Simulation summary

monoclinic (P21/c) HfO2 with Ce on 9.38% of the cation sites, stress-free, one quasi-random Hf29Ce3O64 cell
functional: r2SCAN
remark: not checked against measurements
calculated band gap (counting any defect levels): 2.39 eV

fluorosilicate glass (SiOF) with 7% F (modelled as Si36F8O68), reaction Si-F + H2O → Si-OH + HF of one molecule with one Si-F bond, at one 1.58 Å bond picked for a low transition state, with the attacked Si bonded to 1 F and 3 O, and the leaving F to 1 Si
functional: rev-vdW-DF2 on r2SCAN+rVV10 geometries
remark: not checked against measurements; the glass is a bond-switching model
energy of the molecule beside the bond before it reacts (relative to the free gas and the empty glass): 0.28 eV

amorphous HfO2 with 6.7 OH per nm², RuO4 adsorbed, 1.19 nm² cell
functional: r2SCAN+rVV10
remark: not checked against measurements; a structure isn't fully relaxed; one patch of a glass that a learned potential made
molecular adsorption energy (negative if bound): -0.91 eV

F-for-O substitution in amorphous In-Zn oxide with 1 In to every 2 Zn, O site, pre-defect bonds 1.96/2.03 Å to Zn and 2.06/2.46 Å to In, E_F = E_C, vs. ½F2 and ½O2
functional: r2SCAN
remark: a learned potential made the glass; not checked against measurements; one site in one model
formation energy (charge +1): -1.58 eV

(0001) facet of hexagonal wurtzite ZnO hydroxylated to 5.6 bridging OH sites per nm², band of the Mo-O stretch of O bonded to Mo (one mode per cell) at the reacting site after the step O-H* + MoO2Cl2 → O-MoO2Cl* + HCl, slab model with a cell area of 1.1 nm²
functional: r2SCAN+rVV10
remark: such values missed their lab check in r2SCAN+rVV10; the slab has an unscreened polarization field; the product may have lower forms
harmonic wavenumber: 1004 cm-1
harmonic wavenumber with D in place of H: 1003 cm-1

Si, S_Si-V_Si associate, charge +1, spin 1/2, about Cs symmetry, nucleus: Si with 4 Si at 2.35 to 2.36 Å, 5.92 Å from the atom with the most spin, mean of 2 alike
functional: HSE06
net spin on the atom (in its Voronoi cell): 0.016 electrons
net s spin on the atom (in its PAW sphere): 0.001 electrons
net p spin on the atom (in its PAW sphere): 0.006 electrons

one Sn atom on a free-standing 1H-WS2 monolayer with an S tetravacancy, two adjacent sites vacant in both the top and bottom faces
functional: HSE06+rVV10 on r2SCAN+rVV10 geometries
remark: the same calculation in r2SCAN+rVV10 missed its lab check; a lower state that displaces an atom of the sheet isn't counted
binding energy (at its deepest site, against the free atom, positive if bound): 3.73 eV
energy relative to an adatom on the pristine sheet (at its deepest site): -2.75 eV

gas-phase reaction Si(OEt)4 → Si(OH)(OEt)3 + C2H4
functional: r2SCAN-D4//PBE0-D3(BJ)
remark: not checked against measurements
activation enthalpy at 298 K (one step): 242.7 kJ/mol

amorphous InGaZnO4, Zn atom (bonded to 4 O; 3.00 Å from the defect) at an O vacancy holding one H (charge +1; as H on metal; the missing O was bonded to 3 In; nearest metals In at 2.0 Å, In at 2.1 Å, In at 2.3 Å, Zn at 3.1 Å and In at 3.1 Å)
functional: HSE06 on r2SCAN geometries
remark: such values missed their lab check; a learned potential made the glass
quadrupole coupling C_Q of ⁶⁷Zn: 27.8 MHz

(30-32)[1-210] symmetric tilt grain boundary of hcp Ru
functional: r2SCAN
shortest Ru-Ru distance: 2.44 Å

clean molybdenum (110) surface, reaction MoO2Cl2 → MoO2Cl* + Cl* at a full inhibitor layer of methanethiol (bound by MeSH → CH3S* + ½ H2; 7.8 per nm²), 1.54 nm² periodic slab model
functional: optB88-vdW//r2SCAN+rVV10
remark: not checked against measurements; an inhibitor lifts off the surface, over an unknown barrier; an unconfirmed saddle; includes a rearrangement of the surface; the adsorbed precursor is ionized, so this holds only at about one per cell; the inhibitors move aside, over an unknown barrier
activation barrier (from the adsorbed state): 0.80 eV

Bi_Se in free-standing monolayer InSe
functional: rev-vdW-DF2
remark: not checked against measurements
formation energy when neutral (from solid Bi and solid Se): 2.20 eV

theta-Al2O3, V_Al, charge +2, spin 3/2, on the Al site with 4 O at a mean 1.77 Å, about C1 symmetry, nucleus: O with 2 Al at 1.90 Å, with the most spin
functional: r2SCAN on HSE06 geometries
remark: a lower, rearranged state exists; the state is in doubt; the ground state is unsure; in a test radical the isotropic part was over 25% off the all-electron value
isotropic ¹⁷O hyperfine coupling a: -33.6 MHz
axial ¹⁷O hyperfine coupling b (A∥ = a + 2b): -43.2 MHz

AlN (wurtzite), Zn content 8.33% and Ti content 8.33% of cation sites, (0001) film, biaxial strain ε = +1%, one quasi-random cation arrangement in an Al40Zn4Ti4N48 cell
functional: r2SCAN+rVV10
remark: this method missed its lab check
electromechanical coupling kt²: 11.0 %

electron-attachment-induced fragmentation of vapor-phase SiClI into SiI⁻ and neutral Cl
functional: PBE0-D3(BJ)//ωB97X-D3(BJ)
remark: not checked against measurements
thermochemical threshold energy at 0 K: 2.69 eV

a-TiO2 (4.1 OH/nm²), reaction O-[C4H12NSi]* + HfCl4 → O-HfCl3* + [C4H12NSi]Cl* at a full inhibitor layer of bis(dimethylamino)dimethylsilane (bound by SiMe2(NMe2)2 + H* → SiC4H12N* + C2H7N; 2.0 per nm²), less one molecule per cell,, supercell area 1.46 nm², p_gas = 10 Pa
functional: transition-state theory on optB88-vdW//r2SCAN+rVV10
remark: not checked against measurements; a higher saddle may lie on the way; one patch of a glass that a learned potential made; with estimated vibrations
log10 of the rate constant of the reaction from the adsorbed state in s⁻¹ (250 °C): -2.1